| crystal | symmetry | method | result |
|---|---|---|---|
| Bi₂RbBr₇ | P-1 | r2SCAN, of the electrons alone | refractive index anisotropy (Δn) 0.074; refractive index n 2.078 |
| γ-Ge₃N₄ | - | r2SCAN, averaged at 300 K | average hole effective mass 1.13 m₀ |